- pristine RuAl (110) facet, Ru atom (in O3Ru; bonded to 3 O, and to 2 Ru of the surface) of reacted RuO4 (split into O2Ru (on Al and Ru) and 2 × O (on Al and Ru)), coverage 1.00 per nm²: RPBE ΔSCF on r²SCAN+rVV10 geometries (remark: its lab check passed, but had no case like this; other products may be lower; less sure for a transition metal in a compound) Ru 3d5/2 chemical shift referenced to the substrate's own Ru 3d5/2 line 2.09 eV